DFT results

Ge–O scission by HF(aq) + H₃O⁺(aq) in the Ge(OH)₃-OSiH₃ cluster representing the oxide of SiGe, with 3 extra water molecules treated explicitly, 1 mol L⁻¹ preassembled etchant, via an associative pathway by PBE0-D3(BJ)/SMD//B3LYP-D4 (remark: this method missed its lab check) => ΔG(separated reactants → reactant complex) at 25 °C 22.1 kJ/mol, Gibbs free energy of the first transition state (Ge-F bond formation and H transfer) relative to the separated reactants at 25 °C 40.8 kJ/mol, free energy of intermediate 1 (adduct) at 25 °C with respect to the separated reactants 31.8 kJ/mol, ΔG(IM2) relative to isolated reactants (adduct, T = 25 °C) 24.6 kJ/mol, Gibbs free energy change from the isolated reactants to transition state 3 (germanium–oxygen bond scission) at 25 °C 28.6 kJ/mol, Gibbs energy ΔG of the post-reactive complex relative to the reactants at infinite separation (25 °C) 22.7 kJ/mol